DFT results

* TaI4 adspecies on the Si termination of TaSi2(10-12): r²SCAN+rVV10//rev-vdW-DF2 (remark: the same calculation in rev-vdW-DF2 missed its lab check on binding energies) harmonic-oscillator adsorption free energy at 10 Pa, 200 °C -2.36 eV, harmonic-oscillator adsorption free energy at 10 Pa, 300 °C -2.07 eV, harmonic-oscillator adsorption free energy at 10 Pa, 400 °C -1.79 eV
* tetragonal strontium titanium trioxide, point defect V_Sr, charge -1, spin 1/2, about C1 symmetry, nucleus: O with 2 Ti at 1.88 to 2.07 Å and 2 Sr at 2.65 to 2.71 Å, 2.74 Å from the atom with the most spin, mean of 2 alike: hybrid DFT (HSE06) (remark: this charge is never the stable one; some of the distortion may be the host's own) ¹⁷O isotropic hyperfine coupling constant -4.08 MHz, anisotropic ¹⁷O hyperfine coupling constant b (A∥ = a + 2b) -5.03 MHz, spin-up minus spin-down electron count in the atom's Voronoi cell 0.028 electrons, s contribution to the site's PAW-sphere spin magnetisation 0.001 electrons, net p-electron spin within the atom's projector augmented-wave sphere 0.026 electrons
* clean C54-TiSi2(001), acetylacetone (enol) adsorbed, 1.57 nm² cell: transition-state theory on optB88-vdW//r²SCAN+rVV10 (remark: not checked against measurements; the slab has a lower form) Arrhenius desorption activation energy of the intact molecule at 250 °C 2.30 eV, log10 k_des (k_des in s⁻¹) for desorption of the intact molecule at 150 °C -8.6, log10 k_des (k_des in s⁻¹) for desorption of the intact molecule at 250 °C -3.3, log10 k_des (k_des in s⁻¹) for desorption of the intact molecule at 350 °C 0.2, log10 k_des (k_des in s⁻¹) for desorption of the intact molecule at 450 °C 2.7
* layered hexagonal Al0.83Sc0.17N kept flat, O substituting on 6.25% of the anion sites, with vacancies on 2.08% of the cation sites compensating, stress-free, one quasi-random Al39Sc8N45O3 cell: r²SCAN+rVV10 ECN of Al 4.6, average bond length of Al 1.953 Å, ECN of Sc 4.9, average bond length of Sc 2.091 Å, ECN of N 4.6, average bond length of N 1.974 Å